First-principles data

1. triclinic (C₂H₄O₂)₂(Cl₂) (P1̄): r2SCAN+D4 crystallographic density Dx 1.55 g/cm^3, formation energy ΔEcp relative to the most competing phases 197 meV per atom
2. hexagonal Sc-Zr-Ga compound Sc₃Zr₂Ga₃ (P6₃/mcm): r2SCAN crystallographic density Dx 5.22 g/cm^3, formation energy ΔEcp relative to the most competing phases 39 meV per atom, cohesive energy per atom 4.56 eV/atom, DOS at the Fermi level 1.06 per eV per atom
3. orthorhombic Sc-W-Re compound ScWRe (Imma): r2SCAN crystallographic density Dx 12.95 g/cm^3, formation energy ΔEcp relative to the most competing phases -4 meV per atom, cohesive energy per atom 6.71 eV/atom, DOS at the Fermi level 0.55 per eV per atom
4. cubic MgN₆ (Fd3̄m): r2SCAN crystallographic density Dx 0.46 g/cm^3, formation energy ΔEcp relative to the most competing phases 321 meV per atom, cohesive energy per atom 4.26 eV/atom
5. antiperovskite SnSr₃O, treated as non-magnetic: r2SCAN crystallographic density Dx 4.84 g/cm^3, cohesive energy per atom 4.00 eV/atom [experimental value: SnSr3O (perovskite type, Pm-3m): density 4.78 g/cm³]
6. cubic barium antimonide (Ba₄Sb₃) (I4̄3d): r2SCAN crystallographic density Dx 5.21 g/cm^3, formation energy ΔEcp relative to the most competing phases 35 meV per atom, cohesive energy per atom 3.52 eV/atom, DOS at the Fermi level 1.12 per eV per atom
7. hexagonal Ta-V-Ga compound Ta₂V₃Ga (P6₃/mmc): r2SCAN crystallographic density Dx 10.86 g/cm^3, formation energy ΔEcp relative to the most competing phases 21 meV per atom, cohesive energy per atom 5.66 eV/atom, DOS at the Fermi level 1.12 per eV per atom
8. La2InSe4Br (C2/m): r2SCAN+rVV10 crystallographic density Dx 6.13 g/cm^3, formation energy ΔEcp relative to the most competing phases 47 meV per atom, cohesive energy per atom 4.70 eV/atom